Simulation summary

At the r2SCAN level, Ba₂Pt₁₀Ag₂Hg₅ in C2 shows a bulk modulus B0 of 131 GPa.